When RaBaSn2O6 in P4/mmm is calculated with DFT-r2SCAN, the density-of-states mass of the electrons is 0.18 mₑ, the electron mass in the lightest direction is 0.18 mₑ, the electron mass in the heaviest direction is 0.18 mₑ, the electrons' distance to the next band at their edge is 4.06 eV, the density-of-states mass of the holes is 7.71 mₑ and the hole mass in the lightest direction is 2.05 mₑ.
When H1 Pd1 in F-43m is calculated with DFT-r2SCAN, the resistivity at 300 K is 6.9 μΩ cm.